Calculated properties

the gas-phase dissociation Pd(O2CH)2⁻ → Pd(O2CH) + O2CH⁻ by ωB97M-V//ωB97X-D3(BJ) (remark: not checked against measurements) -> reaction energy for dissociation at 0 K 2.37 eV
gas-phase H-loss channel [SnH3(SiH3)]⁺ → [SnH2(SiH3)]⁺ + H by ωB97M-V//ωB97X-D3(BJ) (remark: not checked against measurements) -> reaction energy for dissociation at 0 K 1.15 eV
the gas-phase dissociation AgCp⁻ → Ag + Cp⁻ by ωB97M-V//ωB97X-D3(BJ) (remark: not checked against measurements) -> reaction energy for dissociation at 0 K 1.00 eV
gas-phase dissociation Mg(NH2)(NEt2)⁻ → Mg(NH2)⁻ + NEt2 by ωB97M-V//ωB97X-D3(BJ) (remark: not checked against measurements) -> reaction energy for dissociation at 0 K 2.04 eV
gas-phase dissociation SnCl3(OtBu)⁻ → SnCl2(OtBu) + Cl⁻ by ωB97M-V//ωB97X-D3(BJ) (remark: not checked against measurements) -> reaction energy for dissociation at 0 K 2.17 eV
gas-phase dissociation TaCl3(OtBu)⁻ → TaCl2(OtBu) + Cl⁻ by ωB97M-V//ωB97X-D3(BJ) (remark: not checked against measurements; spin-contaminated) -> reaction energy for dissociation at 0 K 2.22 eV
gas-phase dissociation In(acac)⁻ → In⁻ + acac, acac: acetylacetonato by ωB97M-V//ωB97X-D3(BJ) (remark: not checked against measurements; an atom's spin-orbit lowering may be too small; the ion is at best metastable) -> reaction energy for dissociation at 0 K 3.60 eV
gas-phase dissociation Mg(NMe2)(OH)⁺ → Mg(NMe2)⁺ + OH by ωB97M-V//ωB97X-D3(BJ) (remark: not checked against measurements; a structure keeps a stray imaginary mode; a ground state's spin is unsure) -> reaction energy for dissociation at 0 K 4.21 eV
the gas-phase dissociation RhF2Cl⁺ → RhF2⁺ + Cl by ωB97M-V//ωB97X-D3(BJ) (remark: not checked against measurements) -> reaction energy for dissociation at 0 K 1.58 eV
gas-phase dissociation YH(OEt)2⁺ → YH(OEt)⁺ + OEt by ωB97M-V//ωB97X-D3(BJ) (remark: not checked against measurements; a structure keeps a stray imaginary mode) -> reaction energy for dissociation at 0 K 2.25 eV
gas-phase dissociation TaCl4(NEt2)⁻ → TaCl4⁻ + NEt2 by ωB97M-V//ωB97X-D3(BJ) (remark: not checked against measurements; a ground state's spin is unsure) -> reaction energy for dissociation at 0 K 3.40 eV
dissociation of gaseous GeFBr3⁺ into GeBr3 and F⁺ by ωB97M-V//ωB97X-D3(BJ) (remark: not checked against measurements) -> reaction energy for dissociation at 0 K 11.71 eV
gas-phase Cl-loss channel [IrCl2Br2]⁺ → [IrClBr2]⁺ + Cl by ωB97M-V//ωB97X-D3(BJ) (remark: not checked against measurements; a ground state's spin is unsure) -> reaction energy for dissociation at 0 K 2.44 eV
gas-phase F-loss channel [CaF2]⁺ → [CaF]⁺ + F by ωB97M-V//ωB97X-D3(BJ) (remark: not checked against measurements) -> reaction energy for dissociation at 0 K 0.88 eV
unimolecular dissociation pathway CH3OO⁻ → CH3⁻ + O2 in vacuum, parent molecule: methylperoxyl radical by ωB97M-V//ωB97X-D3(BJ) (remark: not checked against measurements) -> reaction energy for dissociation at 0 K 2.33 eV
the gas-phase dissociation SeH(tBu)⁺ → Se(tBu)⁺ + H by ωB97M-V//ωB97X-D3(BJ) (remark: not checked against measurements) -> reaction energy for dissociation at 0 K 3.11 eV